Simulation summary

* HfS2:Nb (space group P-3m1) with Nb substituting 2.08% of Hf, [Nb_Hf] = 3.1×10²⁰ cm⁻³, bulk layered crystal, periodic array of neutral dopants, at the undoped r2SCAN+rVV10 lattice, site symmetry 2/m, no spin-orbit coupling: LAK on r2SCAN+rVV10 geometries (remark: not checked against measurements; another form is close in energy, and other methods may prefer it) calculated mean energy of the second-lowest majority-spin Nb d gap level relative to the VBM 1.42 eV, calculated bottom of the second-lowest majority-spin Nb d level in the gap (above the valence band edge) 1.29 eV, calculated top of the second-lowest majority-spin Nb d level in the gap (above the valence band edge) 1.50 eV, occupancy of the next-to-lowest majority-spin Nb d level within the gap 0.0 %, share on Nb of the second-lowest majority-spin Nb d level in the gap 57 %